Simulation summary

The reaction B-N + H2S → B-SH + H-N of one molecule with one B-N bond in trigonally bonded (sp²) a-BN (at one 1.48 Å bond picked for a low transition state and for a low product, with the attacked B bonded to 3 N, and the leaving N to 3 B at angles of 102° and 143° to the bond, in the product) was studied in r²SCAN+rVV10 (remark: the glass is a bond-switching model; other bonds change too), where its distance between the attacked B and the leaving N equals 3.40 Å, its interatomic distance from the attacked B center to the S of the reacting molecule equals 1.82 Å, its interatomic distance between the reacting molecule's S and the migrating H equals 3.63 Å and its interatomic distance between the departing N and the migrating H equals 1.02 Å.